Simulation summary

NbAl3 [I4/mmm], dissolved W, rich limits set by the pure elements or spontaneous vacancies, ignoring other compounds by r2SCAN meta-GGA (remark: this method missed its lab check; this route is in doubt) => Nb-rich equilibrium activation enthalpy of diffusion via V_Al, with its most stable site as the zero of energy 3.12 eV, equilibrium activation energy Q for diffusion via Al vacancies in the Al-rich limit, measured from its lowest-energy site 6.33 eV